Computed values

Ga2Te3 (space group Cc, monoclinic) was studied in G0W0@r2SCAN, with spin-orbit coupling where it matters, at 300 K, where its conduction-band density of states mass from G₀W₀ equals 0.50 mₑ. Within G0W0@r2SCAN, with spin-orbit coupling where it matters, at 300 K, SnTiO4 (space group Cmm2, orthorhombic) is found to have a conduction-band density of states mass from G₀W₀ of 0.71 mₑ. Ag2KAsO4 (space group I-42m, tetragonal) was studied in G0W0@r2SCAN, with spin-orbit coupling where it matters, at 300 K, where its conduction-band density of states mass from G₀W₀ equals 0.30 mₑ. Ag3SbSe4 (space group Pmn2_1, orthorhombic) was studied in G0W0@r2SCAN, with spin-orbit coupling where it matters, at 300 K, where its conduction-band density of states mass from G₀W₀ equals 0.15 mₑ. Within G0W0@r2SCAN, with spin-orbit coupling where it matters, at 300 K, M'-TaLuO4 is found to have a conduction-band density of states mass from G₀W₀ of 3.74 mₑ. InSbSe3 (space group Pnma, orthorhombic) was studied in G0W0@r2SCAN, with spin-orbit coupling where it matters, at 300 K, where its conduction-band density of states mass from G₀W₀ equals 0.78 mₑ. wolframite-type TaScO4 (space group P2/c, monoclinic) was studied in G0W0@r2SCAN, with spin-orbit coupling where it matters, at 300 K, where its conduction-band density of states mass from G₀W₀ equals 4.86 mₑ. Within G0W0@r2SCAN, with spin-orbit coupling where it matters, at 300 K, TiZr3Ba4O12 (space group P4/mmm, tetragonal) is found to have a conduction-band density of states mass from G₀W₀ of 1.26 mₑ. Within G0W0@r2SCAN, with spin-orbit coupling where it matters, at 300 K, K6Ti2O7 (space group P21/c) is found to have a conduction-band density of states mass from G₀W₀ of 0.66 mₑ. Within G0W0@r2SCAN, with spin-orbit coupling where it matters, at 300 K, TiBi2O5 (space group Cmc2_1, orthorhombic) (start: r²SCAN, carriers: electrons) is found to have a conduction-band density of states mass from G₀W₀ of 0.56 mₑ. Within G0W0@r2SCAN, with spin-orbit coupling where it matters, at 300 K, BaGe4O9 (space group P321, trigonal) (start: r²SCAN, carriers: electrons) is found to have a conduction-band density of states mass from G₀W₀ of 0.36 mₑ. BiSe2 (space group C2/m, monoclinic) (start: r²SCAN, carriers: electrons) was studied in G0W0@r2SCAN, with spin-orbit coupling where it matters, at 300 K, where its conduction-band density of states mass from G₀W₀ equals 0.25 mₑ. Ba5Ta4O15 (space group P-3m1) was studied in G0W0@r2SCAN, with spin-orbit coupling where it matters, at 300 K, where its conduction-band density of states mass from G₀W₀ equals 1.58 mₑ. Ti3ZrBa4O12 (space group I4mm, tetragonal) was studied in G0W0@r2SCAN, with spin-orbit coupling where it matters, at 300 K, where its conduction-band density of states mass from G₀W₀ equals 1.13 mₑ. Sr2Ti3O8 (space group Cmmm) was studied in G0W0@r2SCAN, with spin-orbit coupling where it matters, at 300 K, where its conduction-band density of states mass from G₀W₀ equals 1.69 mₑ. Within G0W0@r2SCAN, with spin-orbit coupling where it matters, at 300 K, Sn2TiO6 (space group P4_2/mnm, tetragonal) is found to have a conduction-band density of states mass from G₀W₀ of 1.20 mₑ. Ti2Sc2O7 (space group C2/m, monoclinic) was studied in G0W0@r2SCAN, with spin-orbit coupling where it matters, at 300 K, where its conduction-band density of states mass from G₀W₀ equals 6.11 mₑ. Within G0W0@HSE06, with spin-orbit coupling where it matters, at 300 K, BiInO4 (space group P2/c) (start: HSE06, carriers: electrons) is found to have a conduction-band density of states mass from G₀W₀ of 0.17 mₑ. Within G0W0@r2SCAN, with spin-orbit coupling where it matters, at 300 K, α-NbO2 (space group I41/a) is found to have a conduction-band density of states mass from G₀W₀ of 4.51 mₑ. ZnHg2S3 (space group Cmc2_1, orthorhombic) (start: r²SCAN, carriers: electrons) was studied in G0W0@r2SCAN, with spin-orbit coupling where it matters, at 300 K, where its conduction-band density of states mass from G₀W₀ equals 0.12 mₑ. Within G0W0@r2SCAN, with spin-orbit coupling where it matters, at 300 K, cubic ZrBaO3 (space group Pm-3m, cubic) is found to have a conduction-band density of states mass from G₀W₀ of 0.99 mₑ. natisite-type TiNa2GeO5 was studied in G0W0@r2SCAN, with spin-orbit coupling where it matters, at 300 K, where its conduction-band density of states mass from G₀W₀ equals 4.27 mₑ. TiBa3O5 (space group I4/mcm, tetragonal) was studied in G0W0@r2SCAN, with spin-orbit coupling where it matters, at 300 K, where its conduction-band density of states mass from G₀W₀ equals 1.28 mₑ. Within G0W0@r2SCAN, with spin-orbit coupling where it matters, at 300 K, GaInCu2Te4 (space group I-4, tetragonal) (start: r²SCAN, carriers: electrons) is found to have a conduction-band density of states mass from G₀W₀ of 0.07 mₑ.